Computed values

r²SCAN+rVV10 on rev-vdW-DF2 geometries gives an ordered monolayer of the thiol C4H10S (R-SH → RS* + ½ H2, R = butyl) on pristine (0001) facet of Co (3.81 × 10¹⁴ molecules/cm², 1 per cell) (remark: this kind of calculation missed its lab check; such changes were mostly too negative) a change in work function after coating (Δφ) of -2.00 eV.
rev-vdW-DF2 gives an ordered monolayer of the alkyne C6H10 (R-C≡CH → RCC* + ½ H2, R = butyl) on pristine (100) facet of Cu (5.26 × 10¹⁴ molecules/cm², 2 per cell) (remark: this kind of calculation missed its lab check; such changes were mostly too negative) a change in work function after coating (Δφ) of -1.96 eV.
rev-vdW-DF2 predicts that an ordered monolayer of the phosphonic acid C18H39O3P (R-PO(OH)2 → RPO3H* + ½ H2, R = octadecyl) on pristine (110) facet of Ta (3.72 × 10¹⁴ molecules/cm², 2 per cell) (remark: this kind of calculation missed its lab check; such changes were mostly too negative) has a change in work function after coating (Δφ) of -2.33 eV.
r²SCAN+rVV10 on rev-vdW-DF2 geometries gives an ordered monolayer of the carboxylic acid C12H22O2 (R-COOH → RCOO* + H*, R = undec-10-enyl, H* on a surface anion) on pristine (0001) face of the α polymorph of Al₂O₃ (3.41 × 10¹⁴ molecules/cm², 2 per cell) (remark: this kind of calculation missed its lab check; such changes were mostly too negative) a coating-induced vacuum level shift without band bending of -0.53 eV.
optB88-vdW on rev-vdW-DF2 geometries gives an ordered monolayer of the thiol C10H5F17S (R-SH → RS* + ½ H2, R = 1H,1H,2H,2H-perfluorodecyl) on pristine (110) facet of W (2.36 × 10¹⁴ molecules/cm², 1 per cell) (remark: this kind of calculation missed its lab check; such changes were mostly too negative; noisy by about 0.05 eV) a change in work function after coating (Δφ) of -0.21 eV.
optB88-vdW on rev-vdW-DF2 geometries predicts that an ordered monolayer of the phosphonic acid C10H6F17O3P (R-PO(OH)2 → RPO3H* + ½ H2, R = 1H,1H,2H,2H-perfluorodecyl) on pristine (111) facet of Au (3.43 × 10¹⁴ molecules/cm², 1 per cell) (remark: this kind of calculation missed its lab check; such changes were mostly too negative; noisy by about 0.05 eV; without the herringbone reconstruction) has a change in work function after coating (Δφ) of 0.90 eV.
optB88-vdW on rev-vdW-DF2 geometries predicts that an ordered monolayer of the phosphonic acid C8H19O3P (R-PO(OH)2 → RPO3H* + H*, R = octyl, H* on a surface anion) on bare monoclinic WO3(001) (1.84 molecules per nm², 1 per cell) (remark: this kind of calculation missed its lab check; such changes were mostly too negative; protons moved, so the layer isn't quite the equation's product) has a coating-induced vacuum level shift without band bending of -1.26 eV.
r²SCAN+rVV10 on rev-vdW-DF2 geometries gives an ordered monolayer of the phosphonic acid C12H27O3P (R-PO(OH)2 → RPO3H* + H*, R = dodecyl, H* on a surface anion) on clean TiO₂ anatase (101) (3.45 × 10¹⁴ molecules/cm², 2 per cell) (remark: this kind of calculation missed its lab check; such changes were mostly too negative) a coating-induced vacuum level shift without band bending of -1.30 eV.